DFT results

At the PBE level, LaRu3B2(10-10) surface in P6/mmm, no. 191 shows a specific surface energy of 1.99 J/m^2.
At the rev-vdW-DF2 level, Hf2BCl2 in R-3m, no. 166 shows a calculated Eg of 0.00 eV.
According to our DFT code (r2SCAN), the carbon face of cubic (3C) SiC(111) strained by +0.8% with hydrogen on two thirds of the sites and CN on the rest has an electron affinity (EA) of 6.58 eV.
According to VASP (PBEsol), Al-doped 4H-SiC (10^19.7 cm⁻³) grown at 1750 °C with an anion share of 0.8 has a log₁₀ of the free-hole density nh in cm⁻³ of 18.98, a log₁₀ of the charge carried by compensating defects in e per cm³ of 14.89 and a supersaturation of the dopant of -0.464 eV.
According to vdW-DF3-opt2, GeS in Pca2_1, no. 29 has a net magnetic moment μ of 0.00 μ_B/atom.
According to r²SCAN, AcTh3N5 in R3m, no. 160 has a calculated Eg of 1.39 eV.
At the VASP (PBE, initial state) level, the H2N–Si–CH2–Si–H dimer under +2% strain shows a shift in 2p binding energy of the Si atom on the right of -0.04 eV.
According to VASP (rev-vdW-DF2), ATS-structured SiO2 at a temperature of 380 K and a pressure of 1 bar (adsorptive: pure Cl2) has a Qst of 28.1 kJ/mol and a diffusion barrier of 2.04 RT.
According to PBE, Ag Σ5(310) with B has an excess energy per unit grain boundary area of 0.251 J/m^2, an ideal work of separation of 1.53 J/m^2, a segregation energy of the most weakly bound solute of -0.469 eV and a grain-boundary expansion eGB of 0.597 angstrom.
According to r2SCAN+rVV10, Na7Dy3Cl16 in P-1, no. 2 has a volume of 25.9 Å3/atom.
According to r²SCAN, Cs3TlV2O6F2 in P21/m has a volume of 21.2 Å3/atom.
At the r²SCAN level, K2H2TeO5 in C2/m shows a net magnetic moment μ of 0.00 μ_B/atom.
At the PBEsol level, Ag on H on 2-plane Si on GaP(110) shows a midgap state density (log10) of 13.27 per eV and cm² and an ideal work of separation of 0.292 J/m^2.
At the PBE level, Ta3Nb2Sb4 in Cm, no. 8 shows a formation enthalpy of -0.21 eV/atom.
According to r2SCAN+rVV10, LiCdPO4 in I-4, no. 82 has a formation enthalpy of -2.19 eV/atom.
According to r²SCAN, CaPtCd in Pnma, no. 62 has a net magnetic moment μ of 0.00 μ_B/atom.
At the r²SCAN level, AgI in F-43m, no. 216 shows a density of 5.48 g/cm^3, a decomposition energy ΔEd (compound minus competing phases) of -81 meV per atom and a cohesive energy (E_coh) of 2.37 eV/atom. When AgI (F-43m) is measured, the density is 5.64 g/cm³ (miersite). When AgI (phase not stated) is measured, the cohesive energy is 109 kcal/mol (four-coordinate structure).
At the GW (G0W0@r2SCAN) level, BaBe3O4 in P-62c, no. 190 shows a calculated Eg of 6.74 eV.
At the r²SCAN level, HfO2: polar orthorhombic HfO2 with 2 Si added, and 2 Hf and 1 O removed, in charge state +2, structure 26dfe8 shows a relative energy (starting structure = 0) of -0.88 eV.
At the r2SCAN (on a learned potential's structures, which DFT didn't relax again where its forces were small, with any size correction from that potential's own relaxations) level, LaScMg2 in Fm-3m (ion: H, by: interstitial, directions: 3) shows a migration energy Em for 3D diffusion of H_i of 0.26 eV.
According to HSE06, Zn3(BO3)(PO4) in Cm has a calculated smallest valence-to-conduction band separation at the same k-point of 5.41 eV.
According to VASP (PBE, half hole), the F–Si(O)(O)–S–Si(O)–CH3 dimer configuration (ε = +1%) has an O 1s XPS peak shift of -0.89 eV and a shift in 2p binding energy of the Si atom on the right of 1.24 eV.
According to r²SCAN, MgAlB4 in P6/mmm, no. 191 has a net magnetic moment μ of 0.00 μ_B/atom.
According to optB86b-vdW, Li3OCl in P4/nmm, no. 129 has a volume of 12.4 Å3/atom.
At the r²SCAN level, NdLuO2Se in Pnnm, no. 58 shows a rigidity modulus of 59 GPa and a modulus of elasticity of 151 GPa.
According to r²SCAN, LaPtIn in P-62m, no. 189 has a volume of 24.0 Å3/atom.
According to r²SCAN, EuTiN2 in Pmmn, no. 59 has a volume of 13.8 Å3/atom.
According to r²SCAN, AcCuSe2 in P2_1/c, no. 14 has a volume of 25.1 Å3/atom.
According to PBE, BaAg2Si2 in I4/mmm, no. 139 has a net magnetic moment μ of 0.00 μ_B/atom.
At the G0W0@r2SCAN level, Y2Ta2O7Cl2 in C2/m, no. 12 shows a min. Eg^dir (G0W0, r2SCAN start) of 5.51 eV and a ΔEg (direct minus fundamental, G0W0 from r²SCAN) of 0.29 eV.
At the r2SCAN+rVV10 level, InSnF7 in P2_1, no. 4 shows a volume of 13.1 Å3/atom.
At the r²SCAN level, Sr3(BO3)2 in R-3c shows a formation enthalpy of -3.10 eV/atom.